Simulation summary

Task: estimate the HSE result for Pb replacing In (site 3 of 4) in In₂GaPAs₂ [P3m1, trigonal] (substitution level 1/12).
Answer: calculated gap between filled and empty levels 0.000 eV